Computed values

* delafossite AgAlO2 [R-3m], As substituting for Ag, 1 in 7: MS0 (remark: doubtful: the moment doesn't fit the electron count, so bands are partly filled on this k-mesh) total spin moment per cell 1.882 μB, maximum local spin moment 0.438 μB
* monoclinic cesium rubidium chromium selenide (CsRb$_{2}$Cr$_{3}$Se$_{6}$) [Cm]: HSE06 K$_{0}$ 46 GPa